Computed values

DFT (LDA) run on La2Fe3(10-10) surface (space group P-3m1), film thickness 10.5 Å finished: work function Φ = 3.31 eV
DFT-HSE06 run on La4BiAsSe2 (space group P2/m) finished: D(E) averaged from about 0.4 eV below to about 0.4 eV above EF = 0.348 states/eV per atom, Hill shear modulus = 37.83 GPa, VRH Young's modulus = 95.20 GPa, ν_VRH = 0.258
DFT-PBEsol run on LaRhPdIn2 (space group P4/nmm) finished: wavenumber of the lowest-lying optical phonon at the Brillouin zone centre (negative if imaginary) = 27.00 cm⁻¹
DFT-r2SCAN run on Ti3Rh (space group Cmcm), (001) surface, 17.5 Å film finished: average distance from each atom to its closest neighbor = 2.612 angstrom, separation of the film's two opposite outermost atomic planes = 15.30 angstrom, shortest nearest-neighbor distance = 2.494 angstrom
Stillinger-Weber (force field) run on Zn8Se4Te3S (space group R3m) finished: Hill shear modulus = 34.06 GPa, VRH Young's modulus = 89.59 GPa, C11 = 138.0 GPa, C12 = 63.33 GPa, C13 = 50.83 GPa, C33 = 124.5 GPa
r2SCAN+SOC run on Pd5Au2Cu (space group I4/mmm), Ag atom occupying a Pd lattice site (next to 4 Au and 8 Pd), 1 in every 20 substituted finished: energy of substitution = 0.00 eV
optB88-vdW run on La9In3N2 (space group P-3m1), neutral C interstitial, 28-atom cell finished: D(E) averaged from about 0.4 eV below to about 0.4 eV above EF = 0.692 states/eV per atom
DFT-r2SCAN run on ZrTi2Pt9 (space group P4/mmm), neutral Pt-on-Ti antisite, 24-atom cell finished: average displacement of first-nearest-neighbor atoms away from the defect site = 0.031 angstrom, largest atomic shift in the host crystal = 0.088 angstrom
MACE-MPA-0 (machine-learned potential) run on Zr4MnRh3(110) surface (space group P4/mmm), film thickness 4.6 Å finished: γ_surf = 1.44 J m-2
DFT-PBEsol run on SmZn2Al2 (space group I4/mmm) (remark: not the ground state) finished: D(E) averaged from about 0.2 eV below to about 0.2 eV above EF = 2.381 states/eV per atom, spin polarisation near the Fermi level = 85.20 %, largest atomic spin magnetic moment = 5.573 μ_B
DFT-HSE06 run on Fr4TlF5 (space group I4), neutral Fr on the Tl site, 40-atom host supercell, chemical potentials taken from the elemental phases finished: energy of formation = -1.66 eV
DFT-r2SCAN run on Hf2CSb (space group P63/mmc), neutral C vacancy, 32-atom cell finished: D(E) averaged from about 0.4 eV below to about 0.4 eV above EF = 0.455 states/eV per atom
PBEsol+DMFT run on MnVSe3 (space group Pm) finished: maximum long-time d-shell magnetic moment in the paramagnetic phase = 3.771 μ_B, maximum short-time (τ = 0) d-shell moment = 3.911 μ_B
DFT-HSE06 run on Cu2Sn3, (0001) film, about 8 Å thick, with Ni for the outermost Cu (remark: doubtful: this k-mesh is coarse for a metal) finished: work function Φ = 4.08 eV
r2SCAN+rVV10+SOC run on SnAsTe3 (space group R3m), sheet, 3 layers finished: D(E) averaged from about 0.2 eV below to about 0.2 eV above EF = 0.453 states/eV per atom
MACE-MPA-0 (machine-learned potential) run on Ti3Pt2PdZn2Al (space group Amm2) finished: cell volume per atom = 15.5 Å^3/atom